compound, space group, case, method, result
C, Fd-3m, H on C's site, DD-RSH-CAM, "distance from the H atom to its nearest neighbour, C (charge +1) 1.06 Å; displacement of the H atom from the lattice site (charge +1) 0.63 Å; distance from the H atom to its nearest neighbour, C (charge 0) 1.07 Å; displacement of the H atom from the lattice site (charge 0) 0.59 Å; distance from the H atom to its nearest neighbour, C (charge -1) 1.07 Å; displacement of the H atom from the lattice site (charge -1) 0.59 Å"
Si₂CN₄ (silicon carbodiimide nitride), Aea2, "hydrogen incorporated on the nitrogen sublattice, Wyckoff 8b site, 1-fold coordinated by C, mean neighbour distance 1.21 Å", DFT (r2SCAN), "distance from the H atom to its nearest neighbour, C (charge +2) 1.11 Å; displacement of the H atom from the lattice site (charge +2) 1.47 Å; distance from the H atom to its nearest neighbour, Si (charge 0) 1.45 Å; displacement of the H atom from the lattice site (charge 0) 0.32 Å; distance from the H atom to its nearest neighbour, C (charge -2) 1.10 Å; displacement of the H atom from the lattice site (charge -2) 1.64 Å"